Simulation summary

Q: What does r²SCAN+rVV10 give for a (100) slab of Sc₂YN₃ in P4/nmm (film thickness 9.8 Å) (remark: doubtful: it includes the strain energy of another functional's geometry)?
A: The surface energy is 2.69 J m-2.

Task: estimate the hybrid DFT (HSE06) result for a (100) slab of ZnMgO₂ in P4/nmm (film thickness 6.0 Å).
Answer: surface energy 1.89 J m-2

Q: What does HSEsol give for a (112̄0) slab of SnPbMgSe₃ in P3m1 (film thickness 6.2 Å) (remark: doubtful: it includes the strain energy of another functional's geometry)?
A: The surface energy is 0.52 J m-2.

Task: estimate the PET-OMat-S (machine-learned potential) result for a (001) slab of Nb₂HfGe in Cmcm (film thickness 6.1 Å).
Answer: surface energy 2.13 J m-2

Q: What does DFT-PBEsol give for a (100) slab of Cu₃Ag in P4/nmm (film thickness 6.8 Å)?
A: The surface energy is 1.58 J m-2.

Q: What does DFT (LDA) give for a (001) slab of IrK₂Br₆ in C2/m (film thickness 5.9 Å) (remark: doubtful: it includes the strain energy of another functional's geometry)?
A: The surface energy is 0.17 J m-2.

Q: What does PET-OMat-S (machine-learned potential) give for a (010) slab of LaAcS₄ in Cm (film thickness 5.2 Å)?
A: The surface energy is 0.43 J m-2.

Task: estimate the DFT-PBEsol result for a (010) slab of ErNa₃Cl₆ in P2₁/c (film thickness 7.3 Å).
Answer: surface energy 0.23 J m-2

Q: What does PET-OMAD-S (machine-learned potential) give for a (001) slab of Al₈Ag in I4/mmm (film thickness 8.0 Å)?
A: The surface energy is 1.03 J m-2.

Q: What does HSE12 give for the (11-20) surface of SrCa2Zn2Ga2 in R-3m (9.0 Å film) (remark: doubtful: it includes the strain energy of another functional's geometry)?
A: The surface energy is 0.85 J m-2.

Task: estimate the mBEEF result for a (001) slab of Al in P4₁32 (film thickness 8.7 Å) (remark: doubtful: it includes the strain energy of another functional's geometry).
Answer: surface energy 0.92 J m-2
In experiments on Al (fcc, Fm-3m), the mean surface energy is 1.14 J/m².

Task: estimate the BLYP result for a (110) slab of orthorhombic RuB₂ (film thickness 4.9 Å) (remark: doubtful: it includes the strain energy of another functional's geometry).
Answer: surface energy 1.66 J m-2

Q: What does PET-OMat-S (machine-learned potential) give for a (101) slab of Fe₂EuSi₂ in I4/mmm (film thickness 7.3 Å)?
A: The surface energy is 1.72 J m-2.

Task: estimate the r²SCAN+D3(BJ)-ATM result for a (001) slab of PdZrGe in Pnma (film thickness 7.7 Å).
Answer: surface energy 2.44 J m-2

Q: What does hybrid DFT (HSE06) give for the (11-20) surface of BiSF in P63mc (4.0 Å film)?
A: The surface energy is 0.25 J m-2.

Q: What does TM give for a (001) slab of AuTiHfN in Cmcm (film thickness 6.4 Å) (remark: doubtful: it includes the strain energy of another functional's geometry)?
A: The surface energy is 2.10 J m-2.